Calculated properties

At the r²SCAN on HSE06 geometries level, an Ir_i center in monoclinic hafnium dioxide [P2_1/c] (charge +2, spin 1/2, about Ci symmetry, nucleus: Hf with 7 O at 2.02 to 2.29 Å, 4.73 Å from the atom with the most spin, mean of 2 alike) shows an atomic spin population (Voronoi partitioning) of 0.007 electrons.

At the PBEsol on HSE06 geometries level, a nearest-neighbor Cl_C–P_C pair in 4H-carborundum [P6_3mc] (4H polytype, charge -1, spin 1/2, on the hexagonal site of C and the quasi-cubic site of C, about C1 symmetry, nucleus: Si with 4 C at 1.88 to 1.89 Å, 2.68 Å from the atom with the most spin) (remark: probably depends on the cell's size) shows an atomic spin population (Voronoi partitioning) of 0.046 electrons.